formula & space group & case & functional & QTAIM atomic charge of Zr in the ground state [e] & shift in the QTAIM atomic charge of Zr from its value in the defect-free crystal [e] \\
\hline
monoclinic ZrO2 & P21/c & Mg on Zr's site, charge 0, atom: Zr with 6 O at 2.06 to 2.23 Å, 3.7 Å from the defect & DFT-r2SCAN & 2.63 & -0.03 \\